Simulation summary

α-cristobalite SiO2(101) with 4.9 Q3 silanols (single Si-OH) per nm², reaction O-InMe2* + O3 → O-InMe(CH2-OOOH)* (oxidant's insertion; following O-H* + InMe3 → O-InMe2* + CH4; the grafted In is bonded to one O and one OH of the surface), 1.63 nm² surface cell / HSE06-D3(BJ)//r2SCAN+rVV10 (remark: not checked against measurements) / reaction energy relative to the separated reactants -1.99 eV / reaction energy relative to the separated reactants, product at the best site found -2.35 eV
*CH3C(C)CH3 → *CH3C(C)CH2 + *H over W(110) / rev-vdW-DF2 (remark: not checked against measurements) / ΔEr (each adsorbed species calculated separately) -0.70 eV
nitrogen loss from adsorbed HCN (HCN* → CH* + N*) on the Ni/Si-terminated NiSi(010) slab with bulk axes b < a < c / optB88-vdW//rev-vdW-DF2 (remark: not checked against measurements) / ΔEr (each adsorbed species calculated separately) -0.76 eV
β-Si3N4(0001) with surface group densities of 6.0 nm⁻² for NH2 and 6.0 nm⁻² for NH, etch step (*N)2(*NH)Hf(NH2) + HF(g) + H2O(g) → (*N)2(*NH)HfF + H2O(g) + NH3(g) (HF replacing NH2, with H2O as the proton's relay; Hf in place of the reacting Si atom; the site also has a dative bond to *NH), 1.50 nm² surface cell / RPBE//r2SCAN+rVV10 (remark: not checked against measurements) / overall reaction energy (isolated reactants to isolated products) -1.49 eV / energy change on forming the adsorbed products from the separated reactants -1.77 eV / total desorption energy of the two gaseous products 0.28 eV